At the r2SCAN+rVV10 level, the reaction O-H* + InMe3 → O-InMe2* + CH4 (InMe3 = trimethylindium) at a full inhibitor layer of aniline (bound by aniline + OH* → C6H6N* + H2O; 4.5 per nm²) on a-Al<sub>2</sub>O<sub>3</sub> (7.2 OH/nm²) (A = 1.11 nm² per cell) (remark: one patch of a glass that a learned potential made; the slab has a lower form) shows a reacting H···C separation at the transition state of 1.46 angstrom, a reacting In···O separation at the transition state of 3.47 angstrom, a reacting O···H separation at the transition state of 1.19 angstrom and a reacting In···C separation at the transition state of 2.31 angstrom.
At the r2SCAN+rVV10 level, the reaction N-H* + Ru(EtCp)2 → N-Ru(EtCp)* + EtCpH (Ru(EtCp)2 = bis(ethylcyclopentadienyl)ruthenium) at a full inhibitor layer of phenol (bound by phenol → C6H5O* + H*; 1.7 per nm²), less one molecule per cell, on amorphous Si<sub>3</sub>N<sub>4</sub> with surface densities of 4.3 NH<sub>2</sub> and 4.3 NH per nm² (A = 1.16 nm² per cell) (remark: an unconfirmed saddle; one patch of a glass that a learned potential made; the slab has a lower form) shows a reacting H···C separation at the transition state of 1.29 angstrom, a reacting Ru···N separation at the transition state of 2.14 angstrom, a reacting N···H separation at the transition state of 1.43 angstrom, a shortest reacting Ru–C bond distance in the transition-state structure, of 5 of 2.17 angstrom and a longest of the 5 reacting Ru–C distances at the transition state of 3.08 angstrom.
According to r2SCAN+rVV10, the reaction O-H* + Hf(MeCp)2Me2 → O-Hf(MeCp)2Me* + CH4 (Hf(MeCp)2Me2 = dimethylbis(methylcyclopentadienyl)hafnium) at a full inhibitor layer of acetylacetone (enol) (bound by Hacac + OH* → C5H7O2* + H2O; 3.3 per nm²), less one molecule per cell, on amorphous HfO2 with 6.7 OH per nm² (1.19 nm² cell) (remark: a surface atom is drawn up, over an unknown barrier; an unconfirmed saddle; one patch of a glass that a learned potential made) has a reacting H···C separation at the transition state of 1.42 angstrom, a reacting Hf···O separation at the transition state of 2.28 angstrom, a reacting O···H separation at the transition state of 1.16 angstrom and a reacting Hf···C separation at the transition state of 2.53 angstrom.
At the r2SCAN+rVV10 level, the reaction [C6H5N]H* + CoCp(CO)2 → [C6H5N]Co(CO)2* + CpH (CoCp(CO)2 = dicarbonyl(cyclopentadienyl)cobalt) at a full inhibitor layer of aniline (bound by aniline → C6H6N* + ½ H2; 2.0 per nm²), less one molecule per cell, on bare Co(0001) (1.47 nm² cell) (remark: other bonds change too) shows a reacting H···C separation at the transition state of 1.31 angstrom, a reacting Co···N separation at the transition state of 1.98 angstrom, a reacting N···H separation at the transition state of 1.39 angstrom, a shortest reacting Co–C bond distance in the transition-state structure, of 5 of 2.28 angstrom and a longest of the 5 reacting Co–C distances at the transition state of 3.47 angstrom.
According to r2SCAN+rVV10, the reaction O-H* + RuCpEt(CO)2 → O-RuEt(CO)2* + CpH (RuCpEt(CO)2 = dicarbonyl(cyclopentadienyl)(ethyl)ruthenium) at a full inhibitor layer of bis(dimethylamino)dimethylsilane (bound by SiMe2(NMe2)2 + H* → SiC4H12N* + C2H7N; 2.1 per nm²) on a-SiO<sub>2</sub> (4.1 OH/nm²) (A = 1.45 nm² per cell) (remark: an unconfirmed saddle; one patch of a glass that a learned potential made; the slab has a lower form) has a reacting H···C separation at the transition state of 1.25 angstrom, a reacting Ru···O separation at the transition state of 2.28 angstrom, a reacting O···H separation at the transition state of 1.37 angstrom, a shortest reacting Ru–C bond distance in the transition-state structure, of 5 of 2.36 angstrom and a longest of the 5 reacting Ru–C distances at the transition state of 3.02 angstrom.
At the r2SCAN+rVV10 level, the reaction [C6H4FN]H* + Ru(EtCp)2 → [C6H4FN]Ru(EtCp)* + EtCpH (Ru(EtCp)2 = bis(ethylcyclopentadienyl)ruthenium) at a full inhibitor layer of FC6H4NH2 (bound by FC6H4NH2 → C6H5NF* + ½ H2; 2.5 per nm²), less one molecule per cell, on Ru (0001), bare (A = 1.57 nm² per cell) shows a reacting H···C separation at the transition state of 1.25 angstrom, a reacting Ru···N separation at the transition state of 2.00 angstrom, a reacting N···H separation at the transition state of 1.47 angstrom, a shortest reacting Ru–C bond distance in the transition-state structure, of 5 of 2.18 angstrom and a longest of the 5 reacting Ru–C distances at the transition state of 3.19 angstrom.
At the r2SCAN+rVV10 level, the reaction Si-H* + Ru(EtCp)2 → Si-Ru(EtCp)* + EtCpH (Ru(EtCp)2 = bis(ethylcyclopentadienyl)ruthenium) at a full inhibitor layer of butanethiol (bound by BuSH + NH2* → C4H9S* + NH3; 3.4 per nm²) on (2×1)-reconstructed Si(100) with each dimer capped by one NH<sub>2</sub> and one H (NH<sub>2</sub> groups all on the same side of the row) (A = 1.18 nm² per cell) shows a reacting H···C separation at the transition state of 1.55 angstrom, a reacting Ru···Si separation at the transition state of 2.42 angstrom, a reacting Si···H separation at the transition state of 2.73 angstrom, a shortest reacting Ru–C bond distance in the transition-state structure, of 5 of 2.25 angstrom and a longest of the 5 reacting Ru–C distances at the transition state of 3.63 angstrom.
At the r2SCAN+rVV10 level, the reaction O-H* + Ru(EtCp)2 → O-Ru(EtCp)* + EtCpH (Ru(EtCp)2 = bis(ethylcyclopentadienyl)ruthenium) at a full inhibitor layer of (dimethylamino)trimethylsilane (bound by SiMe3(NMe2) + H* → SiC3H9* + C2H7N; 3.3 per nm²), less one molecule per cell, on Si0.5Ge0.5(100), with OH on each dimer's Si and H on its Ge, on alternate sides of the row (1.22 nm² cell) (remark: one random arrangement of the alloy) shows a reacting H···C separation at the transition state of 1.12 angstrom, a reacting Ru···O separation at the transition state of 2.84 angstrom, a reacting O···H separation at the transition state of 1.96 angstrom, a shortest reacting Ru–C bond distance in the transition-state structure, of 5 of 2.18 angstrom and a longest of the 5 reacting Ru–C distances at the transition state of 2.45 angstrom.